Compound  Symmetry  Case  Functional  Remark  Highest optical phonon frequency at Γ [cm-1]
AlTlZnSe3Te  P1  (001) biaxial strain, ε_∥ = -1.5%, ε_⊥ = 0  PET-MAD-S 1.6 (machine-learned potential)  without LO-TO splitting  355